Calculated properties

formula, symmetry, theory, reciprocal of the direction-averaged inverse hole effective mass [m₀]
B₄SbAs₂P, P-42m, PBE+D3(BJ), 0.249